Simulation summary

[r2SCAN meta-GGA] BiMnVO5 in P-1, no. 2: E_f = -2.11 eV per atom
[r2SCAN+rVV10] Mn3Si2Se6 in P-31c, no. 163: density = 4.76 g/cm³, energy relative to competing phases = -2 meV per atom, atomization energy per atom = 4.01 eV per atom
[r2SCAN meta-GGA] Li3Pd3Tl2 in R3m, no. 160: density = 9.49 g/cm³, energy relative to competing phases = 8 meV per atom, atomization energy per atom = 3.04 eV per atom, density of states at the Fermi level = 0.34 per eV per atom
[r2SCAN meta-GGA] YAl2N3 in Cmc21, no. 36: volume = 12.4 Å³/atom
[HSE06 hybrid DFT] Ba3IrO5 in Immm, no. 71: computed energy gap = 1.32 eV
[r2SCAN+rVV10] ordered CdSe0.2S0.8 in R3m, no. 160, (11-23) surface: γ_surf = 0.66 J/m^2
[HSE06 hybrid DFT] Rb3YF6 in Fm-3m, no. 225: computed energy gap = 7.91 eV
[r2SCAN meta-GGA] MgZr3 in Pm-3m, no. 221, (100) surface (remark: on the Zr side of (100), with the saddle 0.72 eV below the gas): DFT-r2SCAN reaction barrier for H2O dissociation starting from the free molecule and clean surface = 0.00 eV
[r2SCAN meta-GGA] Hf4GaN2 in P63/mmc, no. 194: K0 = 181 GPa
[r2SCAN meta-GGA] V12MnGe3 in Pmmm, no. 47: maximum on-site magnetic moment = 2.10 Bohr magnetons, net magnetization = 0.05 T, magnitude of the spin polarisation of the Fermi-level density of states = 20 %, E(lowest non-FM order) − E(FM) = 11 meV per magnetic atom
[r2SCAN, against HSE06's band edges] ordered Sc0.25Ga0.75N in Cm, no. 8, interstitial aluminum atom (Al_i): energy separation between the deepest defect level and the nearest band edge = 0.42 eV
[DFT (PBEsol)] Li3Nd3Te2O12 in Ia-3d, element: Li (remark: may include the filling of a band): binding energy of the most easily removed Li atom = 5.47 eV, extraction voltage of the most weakly bound Li atom = 5.47 V